reaction ClCN(g) + e⁻ → CN⁻(g) + Cl(g), parent molecule: cyanogen chloride | B2GP-PLYP-D3(BJ)//ωB97X-D3(BJ) (remark: not checked against measurements) | thermodynamic energy threshold E_thr at 0 K: 0.48 eV
gas-phase dissociative electron attachment e⁻ + GeMe3(vinyl) → GeMe2(vinyl) + CH3⁻ | PBE0-D3(BJ)//ωB97X-D3(BJ) (remark: not checked against measurements) | thermodynamic energy threshold E_thr at 0 K: 3.34 eV
reaction RuF(CO)(g) + e⁻ → RuF⁻(g) + CO⁺(g) + e⁻ | PBE0-D3(BJ)//ωB97X-D3(BJ) (remark: not checked against measurements) | thermodynamic energy threshold E_thr at 0 K: 14.91 eV
the gas-phase dissociative ionization e⁻ + nPrNH2 → CH3CH2CH2NH⁺ (rearranged) + H + 2 e⁻, parent molecule: propylamine | PBE0-D3(BJ)//ωB97X-D3(BJ) | thermodynamic energy threshold E_thr at 0 K: 9.29 eV
gas-phase dissociative ionization e⁻ + InMe(SiH3) → In(SiH3) + CH3⁺ + 2 e⁻ | ωB97M-V//ωB97X-D3(BJ) (remark: not checked against measurements) | thermodynamic energy threshold E_thr at 0 K: 11.02 eV
the gas-phase dissociative ionization e⁻ + Ge(NH2)3 → Ge(NH2)2⁺ + NH2 + 2 e⁻ | B2GP-PLYP-D3(BJ)//ωB97X-D3(BJ) (remark: not checked against measurements) | thermodynamic energy threshold E_thr at 0 K: 10.08 eV
gas-phase dissociative ionization e⁻ + SiCpCl3 → SiCl3 + Cp⁺ + 2 e⁻ | r2SCAN-D4//ωB97X-D3(BJ) (remark: not checked against measurements) | thermodynamic energy threshold E_thr at 0 K: 11.09 eV
the gas-phase dissociative ionization e⁻ + Si(NMe2)(OMe)3 → Si(NMe2)(OMe)2⁺ + OCH3 + 2 e⁻ | ωB97M-V//ωB97X-D3(BJ) (remark: not checked against measurements) | thermodynamic energy threshold E_thr at 0 K: 10.80 eV
gas-phase ion-pair dissociation e⁻ + SnF₄(AsH₃) → SnF₃(AsH₃)⁺ + F⁻ + e⁻ | B2GP-PLYP-D3(BJ)//ωB97X-D3(BJ) (remark: not checked against measurements) | thermodynamic energy threshold E_thr at 0 K: 8.94 eV
gas-phase dissociative electron attachment e⁻ + RhCp(C2Me2) → Rh(C2Me2)⁻ + Cp, C2Me2: 2-butyne | r2SCAN-D4//ωB97X-D3(BJ) (remark: not checked against measurements) | thermodynamic energy threshold E_thr at 0 K: 3.29 eV
gas-phase EI fragmentation NbOBr₂ + e⁻ → [NbOBr]⁺ + Br + 2e⁻ | r2SCAN-D4//ωB97X-D3(BJ) (remark: not checked against measurements) | thermodynamic energy threshold E_thr at 0 K: 12.06 eV
gas-phase dissociative ionization e⁻ + Mn(MeCp)(CO) → Mn(MeCp) + CO⁺ + 2 e⁻ | B2GP-PLYP-D3(BJ)//ωB97X-D3(BJ) (remark: not checked against measurements; spin-contaminated) | thermodynamic energy threshold E_thr at 0 K: 14.36 eV
process MgClI(g) + e⁻ → MgI(g) + Cl⁺(g) + 2e⁻ | r2SCAN-D4//ωB97X-D3(BJ) (remark: not checked against measurements) | thermodynamic energy threshold E_thr at 0 K: 17.68 eV
the gas-phase dissociative ionization e⁻ + TiF3(NH2) → TiF2(NH2) + F⁺ + 2 e⁻ | PBE0-D3(BJ)//ωB97X-D3(BJ) (remark: not checked against measurements) | thermodynamic energy threshold E_thr at 0 K: 23.07 eV
gas-phase dissociative ionization e⁻ + Te(SiMe3)Cl → TeCl + SiMe3⁺ + 2 e⁻ | ωB97M-V//ωB97X-D3(BJ) (remark: not checked against measurements) | thermodynamic energy threshold E_thr at 0 K: 8.95 eV
the gas-phase dissociative electron attachment e⁻ + Ru(C2Me2)(CO)4 → Ru(C2Me2)(CO)3⁻ + CO, C2Me2: 2-butyne | B2GP-PLYP-D3(BJ)//ωB97X-D3(BJ) (remark: not checked against measurements) | thermodynamic energy threshold E_thr at 0 K: -0.43 eV
gas-phase dissociative ionization e⁻ + ReO3(OMe) → ReO2(OMe)⁺ + O + 2 e⁻ | CCSD(T)//ωB97X-D3(BJ) (remark: not checked against measurements; some of this molecule's thresholds have a large triples correction) | thermodynamic energy threshold E_thr at 0 K: 14.86 eV
gas-phase dissociative ionization e⁻ + Mo(NtBu)Br2 → Mo(NtBu)Br⁺ + Br + 2 e⁻ | r2SCAN-D4//ωB97X-D3(BJ) (remark: not checked against measurements) | thermodynamic energy threshold E_thr at 0 K: 10.91 eV
dissociative ionisation of gas-phase HSCH₂CH₂SH by electron impact, giving CH₂SH⁺, neutral CH₂SH and 2 outgoing electrons, parent molecule: 1,2-ethanedithiol | ωB97M-V//ωB97X-D3(BJ) (remark: not checked against measurements) | thermodynamic energy threshold E_thr at 0 K: 10.78 eV
gas-phase dissociative ionization e⁻ + Rh(EtCp)(CO) → Rh(EtCp)⁺ + CO + 2 e⁻ | r2SCAN-D4//ωB97X-D3(BJ) (remark: not checked against measurements; a ground state's spin is unsure) | thermodynamic energy threshold E_thr at 0 K: 8.60 eV
the gas-phase dissociative ionization e⁻ + AsH2(NEtMe) → AsH(NEtMe)⁺ + H + 2 e⁻ | B2GP-PLYP-D3(BJ)//ωB97X-D3(BJ) (remark: not checked against measurements) | thermodynamic energy threshold E_thr at 0 K: 9.31 eV
gas-phase dissociative electron attachment e⁻ + SiMe3(Me-amd) → SiMe2(Me-amd)⁻ (rearranged) + CH3, Me-amd: N,N'-dimethylacetamidinato | PBE0-D3(BJ)//ωB97X-D3(BJ) (remark: not checked against measurements) | thermodynamic energy threshold E_thr at 0 K: 2.73 eV
gas-phase ion-pair formation e⁻ + Mo(MeCp)(CO)2(NO) → Mo(CO)2(NO)⁺ + MeCp⁻ + e⁻ | PBE0-D3(BJ)//ωB97X-D3(BJ) (remark: not checked against measurements) | thermodynamic energy threshold E_thr at 0 K: 10.15 eV
dissociative electron attachment to gas-phase Mg(OH) giving OH⁻ and Mg | PBE0-D3(BJ)//ωB97X-D3(BJ) (remark: not checked against measurements) | thermodynamic energy threshold E_thr at 0 K: 1.43 eV